Simulation summary

trigonal Pb3 Si2 Sn3 (P3m1); LDA; volume: 30.6 Å³ per atom